When the barium calcium telluride Ba3CaTe4 (Cmmm) (ε_biax = -1% in the (001) plane) is calculated with PBEsol (remark: without LO-TO splitting), the highest zone-center phonon frequency is 155 cm⁻¹.
When Cd4Se3O (Cm) is calculated with r²SCAN, the transverse speed of sound in a polycrystal is 1.450 km/s and the elastic Debye temperature is 166.4 K.
When the lithium calcium iodide Li2CaI4 (Cmmm) is calculated with r²SCAN, the lowest optical phonon at the zone centre (negative if imaginary) is 34.60 cm⁻¹, the mean electronic relative permittivity is 3.636 and the long-wavelength refractive index (mean over directions) is 1.907.
We ran PBEsol on CsKAg2O4 (C2) and found that its formation energy is -0.7 eV per atom.
We ran r²SCAN on Cs2Sn2Cl5I (Amm2) (-1% biaxial strain in the (001) plane) and found that its calculated band gap is 1.4 eV.
We ran PBEsol on InZn (Pmmn) (on the lattice of InSn) and found that its mean distance to the nearest neighbour is 2.948 Å and its mean distance from the Zn site to its 12 nearest neighbours is 3.353 Å.
We ran PET-OMat-S (machine-learned potential) on LaCoCd5 intermetallic (P4/mmm) (cell parameters taken from LaCoIn5) and found that its lowest optical phonon at the zone centre (negative if imaginary) is 31.83 cm⁻¹.
We ran PBEsol on CaZr2Ir2 intermetallic (I4/mmm) ((001) plane strained biaxially by +3%, remaining dimensions unchanged) and found that its calculated band gap is 0.0 eV.
We ran SevenNet-l3i5 (machine-learned potential) on RbMg2BO3Br2 (R32) and found that its volume is 25 Å³ per atom.
When RhPt3 (I4/mmm) is calculated with r²SCAN, the resistivity times mean free path, ρλ (in the basal plane) is 3.657 10⁻¹⁶ Ω m² and the resistivity times mean free path, ρλ (along c) is 4.170 10⁻¹⁶ Ω m².
We ran revTPSS on HfNi2Si2 (I4/mmm) (-1% uniaxial strain along [001]) and found that its volume is 13 Å³ per atom.
When AsPSr3 (Pmmn) is calculated with r²SCAN, the mean electron effective mass is 0.24 electron masses.
We ran SevenNet-l3i5 (machine-learned potential) on CMo2N3Nb2 (Pm) and found that its shear modulus (Hill average) is 122.0 GPa, its Young's modulus (Hill average) is 324.1 GPa, its Poisson's ratio (Hill average) is 0.328, its longitudinal speed of sound in a polycrystal is 7.608 km/s, its transverse speed of sound in a polycrystal is 3.851 km/s and its elastic Debye temperature is 579.8 K.
When the lanthanum silver cadmium antimonide LaAgCdSb2 (P3m1) is calculated with PBEsol (remark: doubtful: the cell is unstable against strain in DFT), the elastic constant C11 is 104.3 GPa, the elastic constant C12 is 42.67 GPa, the elastic constant C13 is 38.81 GPa, the elastic constant C33 is 87.45 GPa and the elastic constant C44 is -10.68 GPa.
When AgCu7 (Fm-3m) is calculated with vdW-DF-cx, the volume is 12 Å³ per atom.
When La3SnO (Imm2) is calculated with PBEsol, the lattice constant a is 4.312 Å, the lattice constant b is 5.151 Å, the lattice constant c is 12.12 Å, the density is 6.804 g/cm³ and the mean distance to the nearest neighbour is 2.601 Å.
We ran LDA on the cesium rubidium lithium iodide CsRbLi3I5 (Cm) and found that its formation energy is -1.6 eV per atom.
We ran PBEsol on Sr2Ni3AuZn4 intermetallic (Amm2) and found that its density of states within about 0.4 eV of the Fermi level is 0.523 states/eV per atom, its shear modulus (Hill average) is 26.49 GPa, its Young's modulus (Hill average) is 71.77 GPa, its highest zone-centre vibration of the computed cell is 235.2 cm⁻¹, its Poisson's ratio (Hill average) is 0.354 and its longitudinal speed of sound in a polycrystal is 3.959 km/s.
We ran HSE06 on CaMgIn (P4/nmm) (at 2 GPa) and found that its calculated band gap is 0.0 eV.
When Cd5Cu (P-3m1) is calculated with HSE06, the calculated band gap is 0.0 eV.
We ran HSE06 on the zinc silicide Zn5Si (P-62m) and found that its density of states within about 0.2 eV of the Fermi level is 0.255 states/eV per atom.
When Br2H2SSeTl4 (Pm) is calculated with LDA, the mean electron effective mass is 0.24 electron masses.
When Zr3CoNi2Zn3 intermetallic (P-62m) is calculated with HSE06, the calculated band gap is 0.0 eV.
When InNbO4 (Pnc2) (-1.2% biaxial strain in the (001) plane) is calculated with r²SCAN, the lowest optical phonon at the zone centre (negative if imaginary) is 129.3 cm⁻¹, the mean electronic relative permittivity is 4.785 and the long-wavelength refractive index (mean over directions) is 2.187.